Simulation summary

* Ba4La12Ni16Sn29Sb3 (Cmm2): r2SCAN atomic volume 24.2 Å³/atom
* Ge3Se4 (C2/m), (110) facet: r2SCAN E_vac − E_F 5.20 eV
* Ge2Se3S (I41/acd): HSE06 calculated smallest valence-to-conduction band separation at the same k-point 2.29 eV
* FeAl10Mo9O30 (P1): r2SCAN+U K_0 132 GPa
* La3YSi4O13 (P-1), (001) facet: r2SCAN γ_surf 0.77 J m⁻²
* ordered Mg0.5Cd0.5GeN2 (Pc): r2SCAN+rVV10 E_form -0.47 eV/atom
* Pb2IrO4 (Pbam): r2SCAN, with faces that a learned potential relaxed and DFT didn't nanoparticle formation energy ΔE_f at a size of 5 nm, using slab models relaxed only with a machine-learned interatomic potential -0.983 eV/atom
* CsCuZn12Al2 (P-62m): r2SCAN+rVV10 volumetric mass density 6.09 g/cm^3, decomposition energy (negative if stable) 49 meV atom⁻¹, E_coh per atom 2.06 eV/atom, total DOS at the Fermi energy 0.21 per eV per atom
* ordered CsIn0.5Ga0.5F3 (R3), (02-21) facet: r2SCAN+rVV10 (remark: perhaps lowered by a distortion) γ_surf 0.35 J m⁻²
* MgZnWO5 (C2/c): r2SCAN atomic volume 13.9 Å³/atom
* Na26InNb7O32 (P1): r2SCAN net magnetization 0.00 μ_B/atom
* B5AsP4 (I-4), (112) facet: r2SCAN+rVV10 γ_surf 2.37 J m⁻²
* Hf2CrCo3 (R-3m): r2SCAN net magnetization 0.88 μ_B/atom
* Ba3Sr2Sc4NbO13 (P4/mmm): r2SCAN specific surface energy of the easiest face in its most favourable termination 0.44 J m⁻², electron work function for the energetically most favorable surface orientation and termination 1.15 eV
* SiB3O6 (Pa-3): r2SCAN net magnetization 0.00 μ_B/atom
* ZnBe2Te3 (Cc): r2SCAN G 36 GPa, Young's modulus 88 GPa